First-principles data

DFT-r2SCAN predicts that the (1 0 $\bar{1}$) facet of TaReO$_{6}$ (No. 4) (remark: perhaps lowered by a distortion) has a surface energy of 0.71 J/m².

DFT-r2SCAN gives the (111) surface of YRu2B2 (Fddd) a surface energy of 1.96 J/m².

DFT-r2SCAN gives the (1 0 2) facet of YTaC$_{2}$ (No. 62) a surface energy of 1.84 J/m².

DFT-r2SCAN gives the (1 1 1) facet of ThTiN$_{2}$ (No. 62) a surface energy of 1.67 J/m².

r2SCAN+rVV10 gives the (2 2 $\bar{1}$) facet of CaAg$_{2}$SnO$_{4}$ (No. 15) a surface energy of 0.97 J/m².

DFT-r2SCAN gives the (11$\bar{2}$6) facet of Ta$_{6}$WFe$_{6}$ (No. 166) a surface energy of 3.02 J/m².

DFT-r2SCAN predicts that the (100) surface of Cs6MgGe8 (Pa-3) has a surface energy of 0.22 J/m².

DFT-r2SCAN predicts that the (1 1 0) facet of Ra$_{9}$Sn$_{4}$O$_{17}$ (No. 82) has a surface energy of 0.54 J/m².

DFT (LDA) gives the (10$\bar{1}$0) facet of AuScHf$_{2}$N$_{2}$ (No. 194) a surface energy of 1.82 J/m².

r2SCAN+rVV10 gives the (1 1 0) facet of Ba$_{4}$AgAsSe$_{2}$ (No. 123) a surface energy of 0.54 J/m².

r2SCAN+rVV10 predicts that the (0 0 1) facet of CuAu-ordered CuAlSe$_{2}$ (No. 115) (remark: may be polar) has a surface energy of 1.43 J/m².

DFT-r2SCAN predicts that the (0 1 0) facet of Zn$_{2}$InTi$_{2}$TaO$_{10}$ (No. 57) has a surface energy of 0.96 J/m².